With a mean-field microkinetic model on RPBE//rev-vdW-DF2 (worse than guessing on published processes), we obtain for thermal ALD cycle Rh(CH2CHCH2)(CO)2/purge/O3/purge/H2/purge for Rh growth on Rh(111) (doses: 10 Pa for 2 s then 100 Pa for 10 s then 100 Pa for 10 s, with 5 s purges) (remark: this model missed its lab check; the model has no sink for the precursor's carbon, so any that stays limits growth; no sign that the precursor is stable; the window has gaps) a highest temperature of the ALD window (scanned from 50 to 400 °C) of 200 °C.
With a mean-field microkinetic model on rev-vdW-DF2 (worse than guessing on published processes), we obtain for thermal-mode ALD Ru on Ru(0001) (precursor: Ru(Me-amd)2(CO)2, co-reactant: H2O) (doses: 10 Pa for 2 s then 100 Pa for 10 s, with 5 s purges, Me-amd: N,N'-dimethylacetamidinate) (remark: this model missed its lab check; the model has no sink for the precursor's carbon, so any that stays limits growth; no sign that the precursor is stable; rests on which adsorbates are assumed to crowd each other; the precursor may go on decomposing, so the real window may end far lower; the film may be impure) a highest temperature of the ALD window (scanned from 50 to 400 °C) of 400 °C.